Simulation summary

When the (010) surface of Zr2NiCu (P21/m) (8.3 Å film) is calculated with HSE06 (remark: doubtful: it includes the strain energy of another functional's geometry), the surface energy is 1.9 J/m². When the Ti₂Pt₃ (010) surface (Cmcm) (slab thickness = 9.5 Å) is calculated with MACE-MPA-0 (machine-learned potential), the surface energy is 1.5 J/m². We ran HISS on the (010) surface of Rb2NiS2 (Immm) (10.7 Å film) (remark: doubtful: it includes the strain energy of another functional's geometry) and found that its surface energy is 0.7 J/m². We ran PBEsol on the Ni₆GaAl₅ (010) surface (Cmmm) (slab thickness = 6.1 Å) and found that its surface energy is 1.8 J/m². When the HfAuAg (110) surface (P4/mmm) (slab thickness = 5.0 Å) is calculated with SOGGA (remark: doubtful: it includes the strain energy of another functional's geometry), the surface energy is 1.5 J/m². We ran WC on the (0001) surface of Pt2Au (P-3m1) (20.9 Å film) (remark: doubtful: it includes the strain energy of another functional's geometry) and found that its surface energy is 1.6 J/m². We ran SevenNet-0 (machine-learned potential) on the (110) surface of IrCoAl2 (P4/mmm) (4.1 Å film) and found that its surface energy is 2.0 J/m². We ran MACE-MPA-0 (machine-learned potential) on the ScAgSe₂ (10-10) surface (P-3m1) (slab thickness = 16.7 Å) and found that its surface energy is 0.5 J/m². We ran HSE06 on the MgNi₂In (10-10) surface (P6₃/mmc) (slab thickness = 7.4 Å) (remark: doubtful: it includes the strain energy of another functional's geometry) and found that its surface energy is 1.6 J/m². When the TiPd₇Cu₄ (10-10) surface (P-3m1) (slab thickness = 3.7 Å) is calculated with r²SCAN+SOC (remark: doubtful: it includes the strain energy of another functional's geometry), the surface energy is 1.8 J/m². We ran LDA on the Ir₂In₅ (001) surface (C2/c) (slab thickness = 11.4 Å) (remark: doubtful: it includes the strain energy of another functional's geometry) and found that its surface energy is 1.5 J/m². We ran r²SCAN+D3(BJ) on the RbScTe₂ (11-20) surface (P6₃/mmc) (slab thickness = 8.5 Å) and found that its surface energy is 0.5 J/m². When the AgCu₃ (101) surface (P4/nmm) (slab thickness = 8.0 Å) is calculated with r2SCAN, the surface energy is 1.5 J/m². We ran HISS on the CaZn₂Al₂ (100) surface (I4/mmm) (slab thickness = 4.1 Å) (remark: doubtful: it includes the strain energy of another functional's geometry) and found that its surface energy is 1.1 J/m². When the RbFeS₂ (001) surface (C2/c) (slab thickness = 9.5 Å) is calculated with MACE-MPA-0 (machine-learned potential), the surface energy is 0.5 J/m². When the Pt₂Pd₇ (10-10) surface (P-62m) (slab thickness = 6.6 Å) is calculated with r²SCAN+SOC (remark: doubtful: it includes the strain energy of another functional's geometry), the surface energy is 1.6 J/m².